First-principles data

Crystal; Symmetry; Case; Theory; Result
ordered CdSnSb1.5As0.5; C2; at 600 kelvin; r²SCAN+rVV10; "cubic anharmonicity of the forces at classical thermal amplitudes as a percentage of the harmonic term 28; 100 × τ_4ph⁻¹/τ_total⁻¹ for heat-carrying modes 28; coherence contribution to lattice thermal conductivity in percent 6"
CdBeSe2; I-42d; at 600 kelvin; r2SCAN; "cubic anharmonicity of the forces at classical thermal amplitudes as a percentage of the harmonic term 28; 100 × τ_4ph⁻¹/τ_total⁻¹ for heat-carrying modes 18; coherence contribution to lattice thermal conductivity in percent 5"
cubic YOF; F-43m; at 300 kelvin; r2SCAN; "cubic anharmonicity of the forces at classical thermal amplitudes as a percentage of the harmonic term 15; 100 × τ_4ph⁻¹/τ_total⁻¹ for heat-carrying modes 5; coherence contribution to lattice thermal conductivity in percent 3"
Ba2LaCu5S6; C2/m; at 300 kelvin; r2SCAN; "cubic anharmonicity of the forces at classical thermal amplitudes as a percentage of the harmonic term 23; 100 × τ_4ph⁻¹/τ_total⁻¹ for heat-carrying modes 11; coherence contribution to lattice thermal conductivity in percent 16"
ordered Mg0.5Hg0.5O; C2/c; at 300 kelvin; r2SCAN; "cubic anharmonicity of the forces at classical thermal amplitudes as a percentage of the harmonic term 17; 100 × τ_4ph⁻¹/τ_total⁻¹ for heat-carrying modes 9; coherence contribution to lattice thermal conductivity in percent 3"
Na4HgP2; R-3m; at 300 kelvin; r²SCAN+rVV10; "cubic anharmonicity of the forces at classical thermal amplitudes as a percentage of the harmonic term 25; 100 × τ_4ph⁻¹/τ_total⁻¹ for heat-carrying modes 10; coherence contribution to lattice thermal conductivity in percent 7"
kyanite (Al2SiO5); P-1; at 300 kelvin; r2SCAN; "cubic anharmonicity of the forces at classical thermal amplitudes as a percentage of the harmonic term 11; 100 × τ_4ph⁻¹/τ_total⁻¹ for heat-carrying modes 2; coherence contribution to lattice thermal conductivity in percent 4"
LiBaBi; P63/mmc; at 300 kelvin; r²SCAN+rVV10; "cubic anharmonicity of the forces at classical thermal amplitudes as a percentage of the harmonic term 18; 100 × τ_4ph⁻¹/τ_total⁻¹ for heat-carrying modes 27; coherence contribution to lattice thermal conductivity in percent 1"
PrPS4; I41/acd; at 300 K; r2SCAN; "cubic anharmonicity of the forces at classical thermal amplitudes as a percentage of the harmonic term 17; 100 × τ_4ph⁻¹/τ_total⁻¹ for heat-carrying modes 7; coherence contribution to lattice thermal conductivity in percent 11"
Mg6ZnMnO8; P4/mmm; at 600 kelvin; r²SCAN+U; "cubic anharmonicity of the forces at classical thermal amplitudes as a percentage of the harmonic term 20; 100 × τ_4ph⁻¹/τ_total⁻¹ for heat-carrying modes 13"
Cu2MnGaTe4; I-42m; at 300 kelvin; r²SCAN+rVV10; "cubic anharmonicity of the forces at classical thermal amplitudes as a percentage of the harmonic term 23; 100 × τ_4ph⁻¹/τ_total⁻¹ for heat-carrying modes 20; coherence contribution to lattice thermal conductivity in percent 2"
PdPtF6; R-3; at 600 kelvin; r2SCAN; "cubic anharmonicity of the forces at classical thermal amplitudes as a percentage of the harmonic term 25; 100 × τ_4ph⁻¹/τ_total⁻¹ for heat-carrying modes 21; coherence contribution to lattice thermal conductivity in percent 9"